Compound  Space group  Method  Remark  Formation energy from the elements [eV per atom]
hexagonal AlB2N3  P63/mcm  LDA  doubtful: it includes the strain energy of another functional's geometry  -1.27
SrPdCuGe2  I-4m2  BEEF-vdW  doubtful: it includes the strain energy of another functional's geometry  -0.49